Ti8C6SbAs (space group P2/m) | PET-MAD-S 1.6 (machine-learned potential) | speed of sound (shear waves, polycrystal) 4.504 km/s | elastic Debye temperature θD 646.9 K
GaNaK2I4 (space group P2/m) | r2SCAN-L | theoretical largest spacing between adjacent energy levels near the Fermi level 3.333 eV | theoretical energy separation between the highest filled and lowest empty states 3.333 eV
Bi2EuO4Cl (space group P4/mmm) | PBEsol | near-Fermi-level density of states (DOS, window half-width ≈ 0.4 eV) 0.652 states/eV per atom | degree of spin polarisation around EF 99.92 % | largest local spin magnetic moment μ_spin 6.062 μB
Zr5Si4 (space group P63/mcm) | r2SCAN+D3(BJ)-ATM | near-Fermi-level density of states (DOS, window half-width ≈ 0.4 eV) 0.475 states/eV per atom
Ga2Mn2Si, (0001) film, thickness: approx. 10 Å, indexing: ordered cell, substitution: Pb for outermost Ga | HSE06 | theoretical Eg 0.00 eV
GaInSe2 (space group Pmma) | r2SCAN+D3(BJ) | volume per atom 27.3 Å^3/atom
CaPt2AlGe (space group P4/nmm), (100) surface, 4.1 Å film | HSE06 (remark: doubtful) | WF 3.62 eV
MnCr2Co6Ge3 (space group C2/m) | r²SCAN (remark: doubtful: it includes the strain energy of another functional's geometry) | MnCo2Ge–CrCo2Ge mixing energy (P4/mmm endmembers as reference) 2.241 meV per atom
Fe2Co3Ir7 (space group Cmmm) | PET-OMat-S (machine-learned potential) | speed of sound (shear waves, polycrystal) 2.856 km/s | elastic Debye temperature θD 398.4 K
Rh3TiSc2 (space group P4/mmm) | r2SCAN-L | near-Fermi-level density of states (DOS, window half-width ≈ 0.2 eV) 0.727 states/eV per atom
MoTaSe4, Sb at the Se position (next to 3 Ta) in a sheet, on 1 of 24 sublattice sites | SG4 (remark: doubtful: it includes the strain energy of another functional's geometry) | substitution energy 2.23 eV
Ir2YLaP2O2 (space group P4mm) | r²SCAN | near-Fermi-level density of states (DOS, window half-width ≈ 0.4 eV) 0.315 states/eV per atom
Cd2GeAs4 (space group Pnma), Mo at the Cd position, on 1 of 8 sublattice sites | PBEsol (remark: doubtful: the moment doesn't fit the electron count, so bands are partly filled on this k-mesh) | theoretical energy separation between the highest filled and lowest empty states 0.000 eV
OsLi3O4 (010) (space group C2/m), film 5.8 angstroms in thickness | HSE06 (remark: not the ground state; doubtful: it includes the strain energy of another functional's geometry) | surface energy per unit area 1.01 J/m2
zinc-blende InP (space group F-43m), Co substituting for In, 1 in 16 | PBEsol (remark: doubtful) | M_tot per cell 2 μB
SnCu2MgTe4 (space group P-42m), Sb at the Te position, on 1 of 16 sublattice sites | HSE06 | near-Fermi-level density of states (DOS, window half-width ≈ 0.4 eV) 0.216 states/eV per atom
PtTiS2Se2 (space group Pm) | r2SCANh+SOC | theoretical largest spacing between adjacent energy levels near the Fermi level 1.020 eV | theoretical energy separation between the highest filled and lowest empty states 1.020 eV
InSbSe3 (space group Cmc21) | TM | directionally averaged hole effective mass (harmonic mean) 0.434 m_e
SrRh2B2N (space group I4/mmm), neutral B-on-N antisite, 30-atom cell, from the pure elements | PET-OMAD-S (machine-learned potential) | formation energy E_f 3.55 eV
Ga3Co4Hf2 (space group C2/m) | PBEsol | near-Fermi-level density of states (DOS, window half-width ≈ 0.2 eV) 0.499 states/eV per atom | degree of spin polarisation around EF 43.32 % | Voigt–Reuss–Hill shear modulus 69.75 GPa | Hill Young's modulus EH 183.5 GPa | largest local spin magnetic moment μ_spin 0.478 μB | Voigt-Reuss-Hill Poisson ratio ν_VRH 0.316
1T-SiTe2, As at the Te position, on 1 of 36 sublattice sites | HISS (remark: doubtful) | near-Fermi-level density of states (DOS, window half-width ≈ 0.4 eV) 0.260 states/eV per atom
CaOBr (space group C2/m), sheet, thickness of 2 layers | rVV10 | cleavage energy Ecl 0.25 J/m2
Ga3Pd2PtMg3 (space group P-62m) | PBEsol (remark: without LO-TO splitting) | ω_max(Γ) 256 cm-1
CdZn2SeTe2 (space group Cm), As substituting for Te (next to 2 Cd and 2 Zn), 1 in 12 | HSE06 | theoretical largest spacing between adjacent energy levels near the Fermi level 1.403 eV | theoretical energy separation between the highest filled and lowest empty states 0.000 eV